According to r2SCAN+rVV10//rev-vdW-DF2, Ru(chd)(CO)3 adsorbed on Ru(10-15) precovered with 5.9 CO per nm² (1.69 nm² cell, chd: 1,3-cyclohexadiene) (remark: the same calculation in rev-vdW-DF2 missed its lab check on clean surfaces) has an adsorption energy E$_{ads}$ (negative = bound) of -4.41 eV.
According to r2SCAN ΔSCF on r2SCAN+rVV10 geometries, an O atom (in ClH2OSi; bonded to H and Si; donating an H bond to O) of the adsorbed product of the step O-SiHCl2* + H2O → O-SiHCl(OH)* + HCl (earlier: SiHCl3 binds at O-H and loses Cl as HCl) on amorphous InGaZnO4 with 6.9 OH per nm² (coverage 0.86 per nm²) (remark: not checked against measurements; one small patch, and a learned potential made the glass; the surface is metastable, as it has a lower form; the product may have lower forms) has an O 1s chemical shift referenced to the oxygen atom bonded to 2 H in the free H$_2$O molecule of -3.23 eV, an O 1s binding-energy shift excluding final-state relaxation, relative to O coordinated to 2 H in gaseous H$_2$O of -0.70 eV and a screening term in ΔE$_B$(O 1s) relative to O bound to 2 H in H$_2$O(g) of -2.53 eV.
At the r2SCAN+rVV10 on r2SCAN geometries level, the recoil ejection of Cl from the surface of Cl-modified Al(110) (4.4 Cl nm⁻² added to the bare surface) (kick along the outward normal to the Cl atom, which has 1 Cl-Al bond to the surface and is outermost, 0.90 nm² cell at 0 K) (remark: the same calculation in r2SCAN missed its lab check on differences between elements' cohesive energies) shows an E$_{removal}$ (neutral Cl to infinite separation, unrelaxed) of 3.86 eV.
At the r2SCAN+rVV10 level, a C atom (in C4H8O; bonded to 3 H and C) of reacted butanal (turned into C5H11O (with CH3 from the slab, on Si)) on amorphous SiO2 with 2.1 OSiMe3 and 2.1 OH per nm² (coverage 0.69 per nm²) (remark: one small patch, and a learned potential made the glass; the surface is metastable, as it has a lower form; other products may be lower) shows a r(C-H) of 1.09 Å, a C–C bond length of 1.52 Å and a height above the topmost non-hydrogen atom of the adsorbate-free surface of 0.3 Å.
According to RPBE ΔSCF on r2SCAN+rVV10 geometries, an N atom (in C6H18N3Ti; bonded to 2 C and Ti, and to Ni of the surface) of the adsorbed product of the step Ti(NMe2)4 → Ti(NMe2)3* + NMe2* on clean Ni(111) (coverage 1.20 per nm²) (remark: its lab check passed, but had no case like this; the product may have lower forms) has a N 1s core-level binding energy relative to E$_F$ (calibrated against one experimental peak) of 398.34 eV.
According to DD-r2SCAN, an Al-for-Hf substitution complexed with an O vacancy (Al$_{Hf}$–V$_{O}$) in m-hafnium oxide (on the O site with 4 Hf neighbours at a mean 2.20 Å, net spin 1 μB at charge 0 and 0 μB at charge -1, in a metastable form at charge 0) (remark: the host also self-traps holes; such values missed their lab check) has a vertical luminescence energy for valence-band hole capture, initial defect charge -1 of 3.64 eV and a vertical photoionisation energy for hole release from charge state 0 of 5.68 eV.
According to r²SCAN, a Ga atom (bonded to 5 O; 3.87 Å from the defect) at an O vacancy with one H 3.0 Å away (charge -1; as H on metal; the missing O was bonded to 2 Ga and 2 Zn; the metals nearest to the vacant site are Ga at 1.1 Å, Ga at 1.7 Å, Zn at 2.5 Å, Ga at 3.2 Å and Zn at 3.4 Å) in amorphous Ga-Zn oxide (Ga:Zn = 2:1) (remark: not checked against measurements; a learned potential made the glass; metals trap two of the electrons; includes a lasting rearrangement of the glass; without the cell's charged background, about 0.2 eV higher per unit of positive charge; with the core hole its sign may differ) has a Ga 1s BE shift (initial state only) vs. mean Ga BE of the defect-free film of -0.29 eV and a change in the atom's initial-state Ga 1s binding energy on introducing the defect of 0.14 eV.
According to HSE, As_Ga defect close to the pseudomorphic In$_{0.5}$Ga$_{0.5}$As-on-InP(001) interface (5.2 Å into the In0.5Ga0.5As from interface 1, at a site bonded to 4 As) (remark: one site in one model; this method missed its lab check) has a vertical transition level relative to the valence band maximum of In$_{0.5}$Ga$_{0.5}$As, q = +1 → 0 of 0.61 eV, a relaxation energy after the vertical transition from charge +1 to 0 of 0.13 eV, a vertical transition level relative to the valence band maximum of In$_{0.5}$Ga$_{0.5}$As, q = 0 → +1 of 0.35 eV, a relaxation energy after the vertical transition from charge 0 to +1 of 0.12 eV and an offset ΔQ of the potential energy minima in the configuration coordinate diagram, +1/0 of 1.9 amu^½ Å.
According to r²SCAN, a C-for-N substitution complexed with a Mg-for-B substitution (C$_{N}$–Mg$_{B}$) in c-boron nitride (charge 0, atom: C with 3 B at 1.55 Å and 1 Mg at 1.91 Å, part of the defect) has a ground-state partial charge on carbon from Bader analysis of -1.83 e.
According to r2SCAN ΔSCF on r2SCAN+rVV10 geometries, a Si atom (bonded to 2 H and 2 Cl, and to O of the surface) of intact adsorbed SiH2Cl2 on AlN(10$\bar{1}$0) with 1 ML of OH on Al and 1 ML of H on N (1 ML = one per top-layer atom of that element) (coverage 1.08 per nm²) (remark: its lab check passed, but had no case like this; the surface is metastable, as it has a lower form) has a Si 2p3/2 binding energy (referenced to the vacuum level of the adsorbate-free surface, calibrated to one measured line) of 106.89 eV.
At the r2SCAN+rVV10 level, a shorted capacitor of wurtzite Al0.67Sc0.33N (0001) on Pt(111) and under Hf-ended HfN(111) (8 cation planes thick, ordered alloy with zigzag chains of the rarer cation, fcc Pt and rock-salt HfN strained to fit the film, abrupt single-domain model, polarized toward the top interface, at the interface that the polarization points away from) (remark: not checked against measurements) shows an interfacial separation (outermost film cations to first electrode plane) of 2.55 Å, an interface-plane rumpling on the electrode side of 0.42 Å, an electrode Bader charge (half nearest the interface) of 0.42 e/nm², an average Bader charge of the film's outermost N atoms of -1.85 e and a maximum height of the film's N atoms above its outermost cation plane of 0.47 Å.
At the r2SCAN with semicore states level, a Ga atom (bonded to 4 O at 1.84 to 1.88 Å) (the higher in coupling of 2 such) in amorphous In-Ga-Zn oxide (In:Ga:Zn = 2:3:1) (defect-free, quenched sample 7) (remark: such values missed their lab check; a learned potential made the glass) shows a nuclear quadrupole coupling constant C_Q of ⁷¹Ga of -15.1 MHz.